Simulation summary

Hf1 U2 (space group P6/mmm) was studied in r2SCAN, where its magnetic moment equals 0.00 μ_B/atom.
Within HSE06, of the electrons alone, at long wavelengths, F1 H15 Mg8 (space group Cm) is found to have an optical birefringence of 0.201 and an optical index n of 1.558.
Within r2SCAN+rVV10, Lu1 Mg1 Pb1 (space group I4/mmm) is found to have a volumetric mass density of 9.06 g/cm^3, an energy above the convex hull of competing phases of -57 meV/atom, a cohesive energy (E_coh) of 3.61 eV per atom and a DOS at the Fermi level of 0.28 per eV per atom.
Within r2SCAN, BaPd2Bi2 (space group P4/nmm) is found to have a current spin polarization P (majority minus minority) of 0.0 %, a lowest plasma frequency ωp along any direction of 1.77 eV, a plasma frequency maximized over polarization directions of 4.67 eV, a resistivity scaling figure of merit ρ0 × λ of 18.3 10⁻¹⁶ Ω m², a ρλ along the best axis of 13.3 10⁻¹⁶ Ω m² and a resistivity–mean free path product along the least favorable axis of 69.9 10⁻¹⁶ Ω m².
Within r2SCAN, B6 C1 Li1 (space group Amm2) is found to have a heat of formation of -0.27 eV per atom.
Within r2SCAN, Li2 Mg1 S4 Si1 (space group I4̄2m) is found to have a mean atomic volume of 20.0 Å3/atom.
Within r2SCAN+rVV10, Fe1 Na1 Se2 (space group I4̄2d) is found to have a calculated minimum direct band gap of 1.37 eV.
Within HSE06, Na2MgSnTe4 (space group I-42m) is found to have a calculated band gap of 1.26 eV.
Within r2SCAN+rVV10, AuAlGeS4 (space group I-4) is found to have a heat of formation of -0.58 eV per atom.
magnesium indium telluride (space group I4̄) was studied in r2SCAN, where its static dielectric constant equals 10.2.
Within r2SCAN, Li3 Pb1 Pd4 (space group I4/mmm) is found to have a minimum over directions of the r2SCAN phonon-limited resistivity ρ at 300 K of 6.45 micro-ohm cm.
molybdenum(VI) oxide (space group Pm) was studied in r2SCAN+rVV10, where its heat of formation equals -2.05 eV per atom. As measured, MoO3 (orthorhombic, Pnma) has a formation enthalpy of -745.17 kJ/mol (298.15 K, combustion calorimetry).